Calculated properties

r²SCAN+rVV10 predicts that hydroxylated wurtzite-structure ZnO(0001) with 5.6 bridging OH per nm², following replacement of 0.9 OH per nm² with Br (periodic surface cell, 1.08 nm² in area) (remark: a rebuilt layer, which a real surface needn't reach; from a provisional projection; the polar slab has an unscreened field) has an average Br–Zn ICOHP of added Br bonded to 2 Zn of -1.15 eV and a mean ICOBI per Br–Zn bond, added Br with 2 Zn neighbours of 0.21.